According to rev-vdW-DF2, a MoSe₂/WSe₂/MoSe₂ sandwich structure in the AbA/BcB/CbC configuration (bottom/middle/top) (stacking written from the bottom layer up, anion sites capitalized, lattice mismatch fully accommodated by strain) (remark: not checked against measurements) has an interlayer distance between the facing atomic planes of layers 1 and 2 from the bottom of 3.173 angstrom and an interlayer distance between the facing atomic planes of layers 2 and 3 from the bottom of 3.169 angstrom.
According to ωB97M-V//ωB97X-D3(BJ), electron-impact ion-pair formation from gas-phase FeO(OH) yielding FeO⁺ and OH⁻ (remark: not checked against measurements; a ground state's spin is unsure) has a thermochemical threshold at 0 K of 10.73 eV.
At the scalar-relativistic Hartree-Fock level, an isolated system of one neutral neon atom and one neutral iodine atom (lowest electronic state found, relative to the separated-atom limit) (remark: not checked against measurements) shows a pair potential V(r) at r = 0.2 Å of 9521.4 eV, a pair potential V(r) at r = 0.25 Å of 5869.9 eV, a pair potential V(r) at r = 0.3 Å of 3894.5 eV, a pair potential V(r) at r = 0.35 Å of 2722.4 eV, a pair potential V(r) at r = 0.4 Å of 1943.9 eV and a pair potential V(r) at r = 0.45 Å of 1405.5 eV.
According to ωB97X-D3(BJ), the reactant complex of the gas-phase abstraction AlCl3 + SiCl3 → AlCl2 + SiCl4 (doublet) has a length of the Al–Cl bond that is cleaved in the reaction of 2.10 angstrom, a Mayer bond order of the Al–Cl bond broken in the reaction of 1.14, a distance between the Si and Cl atoms that become bonded in the reaction of 3.35 angstrom and a Mayer bond order of the new Si–Cl bond made by the reaction of 0.07.
According to scalar-relativistic PBE0, an isolated system of one neutral titanium atom and one neutral silver atom (lowest electronic state found, relative to the separated-atom limit) (remark: not checked against measurements) has a pair potential V(r) at r = 0.6 Å of 992.0 eV, a pair potential V(r) at r = 0.7 Å of 557.0 eV, a pair potential V(r) at r = 0.8 Å of 324.8 eV, a pair potential V(r) at r = 0.9 Å of 198.0 eV, a pair potential V(r) at r = 1 Å of 124.8 eV and a pair potential V(r) at r = 1.1 Å of 80.10 eV.
According to RPBE//rev-vdW-DF2, RhI₃(ads) on RhAl(110) with Al/Rh termination (remark: the same calculation in rev-vdW-DF2 missed its lab check on binding energies; some starts fell apart, so it may be short-lived) has a harmonic-oscillator adsorption free energy at 10 Pa, 200 °C of -2.92 eV, a harmonic-oscillator adsorption free energy at 10 Pa, 300 °C of -2.63 eV and a harmonic-oscillator adsorption free energy at 10 Pa, 400 °C of -2.34 eV.
According to LDA, wurtzite AlN doped with In (25% of all cation sites), with the dopants filling adjacent c-planes in sequence (Al₃₆In₁₂N₄₈ supercell, cell relaxed to zero stress, no domain walls) (remark: the same calculation in r2SCAN+rVV10 missed its lab check) has a piezoelectric charge constant d33 of 4.9 pm/V, a piezoelectric charge constant d31 of -2.4 pm/V, a piezoelectric charge constant d15 of -5.5 pm/V and a thin-film piezoelectric coefficient d33,f along c, substrate-clamped of 3.49 pm/V.
According to HISS, Cd on Al's site in alpha-Al2O3 (R-3c) (net spin 2 μB at charge +1 and 1 μB at charge 0) has a generalized coordinate change ΔQ, charge states +1/0 of 2.38 amu^½ Å and a maximum atomic displacement between charge states +1 and 0 of 0.17 angstrom.
According to r2SCAN + T-matrix and Boltzmann transport, P on Ga's site in zinc-blende GaAs (F-43m) (neutral) (remark: this method missed its lab check) has a lattice thermal conductivity at room temperature for a defect concentration of 1 × 10¹⁷ cm⁻³ of 42.2 W/m-K, a phononic thermal conductivity at room temperature with 1 × 10¹⁸ defects per cubic centimeter of 39.8 W/m-K, a lattice thermal conductivity κl (300 K, 1e19 defects/cm³) of 30.7 W/m-K, a kph (300 K, defect conc. 1e20 cm⁻³) of 16.2 W/m-K and a lattice thermal conductivity at room temperature for a defect concentration of 1 × 10²¹ cm⁻³ of 5.08 W/m-K.
At the r2SCAN+rVV10 level, COS on clean C54-TiSi₂(001) (adsorbed as the whole molecule, 0.64 per square nanometre) (remark: partly dissociated, with a bond stretched by over 18%; the thin slab distorts; the surface is metastable, as it has a lower form) shows a shortest bond length between an S atom of the adsorbate and an Ti atom of the surface of 2.53 angstrom, a shortest bond length between an S atom of the adsorbate and an Si atom of the surface of 2.24 angstrom, a shortest bond length between an C atom of the adsorbate and an Ti atom of the surface of 2.20 angstrom, a shortest bond length between an O atom of the adsorbate and an Ti atom of the surface of 1.98 angstrom, a shortest bond length between an C atom of the adsorbate and an Si atom of the surface of 1.87 angstrom and a largest change in S–C bond distance upon adsorption of 0.318 angstrom.
According to HSE06 on r2SCAN+rVV10 geometries, Sm-substituted m-phase HfO₂ (P21/c) with a Sm cation fraction of 6.25% and a compensating O-vacancy fraction of 1.56% (stress-free, Hf₃₀Sm₂O₆₃ SQS supercell, one configuration) (remark: not checked against measurements; 4f levels left out) has a computed E_gap (counting any defect levels) of 5.5 eV.
According to r2SCAN + T-matrix and Boltzmann transport, a substitutional oxygen dopant in diamond-cubic Ge (charge state 0, optimized geometry with off-center O) (remark: this method missed its lab check; rough, as an atom is too loosely held to be harmonic; sensitive to a small gap between the defect's levels) has a number density of defects degrading the 300 K lattice thermal conductivity by 10% of 3.2e+18 cm⁻³ and a number density of defects degrading the 300 K lattice thermal conductivity by 50% of 5e+19 cm⁻³.
According to r2SCAN, an O atom (bonded to 3 Ga; 2.56 Å from the defect) at an O vacancy holding two H (charge 0; as two H on metals; the missing O was bonded to 2 Ga and 2 Zn; nearest metals Zn at 1.8 Å, Ga at 2.0 Å, Ga at 2.1 Å, Zn at 2.3 Å and Ga at 3.3 Å) in amorphous Ga-Zn oxide (Ga:Zn = 5:1) (remark: such values missed their lab check; a learned potential made the glass) has a ¹⁷O quadrupolar coupling constant C_Q of 6.00 MHz and an electric field gradient asymmetry parameter of 0.13.
According to HISS, an O vacancy near the interface of amorphous SiO₂ on single-layer MoS₂ (d = 1.8 Å from interface 1 into a-SiO₂, local coordination 2 × Si) (remark: one site in one model; one charge is only metastable; not converged with the cell's size; the same calculation in HSE06 missed its lab check) has an energy separation from the monolayer MoS₂ VBM up to the (+1/0) transition level of -0.43 eV.
At the HSE06 level, Ta₃Bi₂S₆ (P6₃/mcm) (r2SCAN-relaxed structure) shows an average Fermi velocity of 5.29 ×10⁵ m/s.
At the rev-vdW-DF2 level, NiCp2 adsorbed on Ni-terminated δ-Ni2Si(100) (axes b < a < c) shows a closest C(ads)–Ni(surf) contact of 2.08 angstrom, a maximum Ni–C bond distance in the adsorbate of 2.16 angstrom and a maximum C-C bond length within the adsorbate of 1.48 angstrom.
According to transition-state theory on rev-vdW-DF2//r2SCAN+rVV10, the reaction SiMe3Cl → SiMe3* + Cl* (SiMe3Cl = chlorotrimethylsilane) on bare tungsten(110) (10 Pa gas pressure, 1.13 nm² cell) (remark: this method missed its lab check on sticking probabilities) has a log10 of net reaction events per site per second at 150 °C, disregarding competing reactions of 1.6, a log10 of net reaction events per site per second at 250 °C, disregarding competing reactions of 1.3, a log10 of net reaction events per site per second at 350 °C, disregarding competing reactions of 1.1 and a log10 of net reaction events per site per second at 450 °C, disregarding competing reactions of 0.5.
At the PBE0-D3(BJ)//ωB97X-D3(BJ) level, the gas-phase dissociation Ru(CO)3(py) → Ru(CO)2(py) + CO (py: pyridine) (remark: not checked against measurements) shows a dissociation energy at 0 K of 1.82 eV.
According to transition-state theory on rev-vdW-DF2//r2SCAN+rVV10, the reaction iPrOH → C3H7O* + H* (by C-H scission; iPrOH = isopropanol) on bare ruthenium(0001) (10 Pa gas pressure, 1.01 nm² cell) (remark: this method missed its lab check on sticking probabilities) has an Arrhenius Ea of the reaction from the adsorbed state at 250 °C of 0.49 eV, a log10 of the rate constant from the adsorbed state in s⁻¹ at 250 °C of 7.4, a log10 of the reverse rate constant in s⁻¹ at 250 °C of 5.2 and a base-10 logarithm of the reactive sticking coefficient, 250 °C of -1.4.
According to r2SCAN+rVV10, initially clean NiO(100) with 0.7 nm⁻² of O replaced, each by 2 Cl (1.38 nm² surface cell) has a Q_Bader (mean, before modification) of surface Ni that ends up bonded to 1 added Cl of 1.24 e, a mean Bader charge of surface Ni bonded to 1 added Cl, after modification of 1.22 e, an initial mean bond distance to back-bonded O neighbors, intact bonds, for surface Ni that takes up 1 added Cl of 2.067 angstrom and a mean d(Ni–O) of intact back bonds, post-modification, surface Ni with 1 added Cl of 2.072 angstrom.
At the r2SCAN+rVV10 level, an individual Cu atom on an uncovered MgO(100) substrate shows a shortest interatomic distance to O at the top of the lowest hopping barrier of 2.43 angstrom, an adatom height at the transition state of the easiest hop, relative to the clean surface's outermost atom of 1.98 angstrom, a Bader charge at the saddle point for the most favorable hop of -0.13 e and an absolute Hirshfeld spin moment of the adatom at the saddle point of the easiest hop of 0.71 Bohr magnetons.
At the ωB97M(2)//PBE0-D3(BJ) level, the gas-phase reaction MoCl4(thf)2 + H2 → MoHCl3(thf)2 + HCl (thf: tetrahydrofuran) (remark: not checked against measurements; oxidative addition wasn't searched) shows a one-step activation enthalpy at 298 K relative to the separated reactants of 139.4 kJ/mol.
At the r2SCAN level, the Shockley partial with its Burgers vector at 90° to the dislocation line in Si (Fd3̄m) (Burgers vector 1/6⟨112⟩, line along ⟨110⟩, glide plane (111), core structure: glide set, with the single-period reconstruction, dipole array with cores 19 Å apart) (remark: this method missed its lab check) shows an E_core − E_core(lowest structure in r2SCAN) of 0.058 eV/Å.
At the r2SCAN+rVV10 level, the etch step *PtF3 + *F → PtF4(g) (the Pt is an adatom, and takes F from the terrace) on Pt(111) bearing 0.9 terrace F per nm² (1.07 nm² surface cell) (remark: its electronic state is in doubt; the open-shell product is less sure) shows a ΔZPE for the step to the separated products of 0.00 eV.